| Compound | Case | Method | Result |
|---|---|---|---|
| α-cristobalite SiO2(101) with 4.9 single silanols per nm² | etch step (*O)2SiCl2 + HCl(g) → (*O)SiCl3 + *OH (HCl breaking the Si-O back bond; once the site has reacted with 1 HCl), 1.63 nm² cell | r2SCAN+rVV10 | zero-point energy term ΔZPE in the reaction barrier from the adsorbed state 0.01 eV; zero-point energy correction to the TS energy with respect to the isolated reactants 0.07 eV; ΔE<sub>ZPE</sub> of adsorption into the pre-reaction state 0.06 eV; ΔE<sub>ZPE</sub> for forming the product from the separated reactants 0.13 eV |
| β-Si<sub>3</sub>N<sub>4</sub>(0001) at a coverage of 6.0 F nm⁻² plus 6.0 NH nm⁻² | etch step (*N)SiF3 + Cl(g) → *N• + SiClF3(g) (Cl• breaking the last Si-N back bond, from the Si side; once the site has reacted with 2 HF), 1.50 nm^2 surface supercell | r2SCAN+rVV10 | difference in zero-point energy between the transition state and the adsorbed state (TS minus adsorbed) -0.04 eV |